First-principles data

compound & system & method & remark & trap charge state in equilibrium with E_F at E_v of 4H-SiC [e] & most stable charge state when E_F lies at the CBM of 4H-SiC [e] \\
\hline
C on Si's site near the interface of nitrided SiO2 on the polar faces of 4H-SiC & 0.7 Å into the 4H-SiC from interface 1, the Si face, (0001), of 4H-SiC against nitrided SiO2, at a site bonded to 3 C + 1 N & hybrid DFT (HSE06) & one site in one model; shallow levels aren't counted & 1 & -2 \\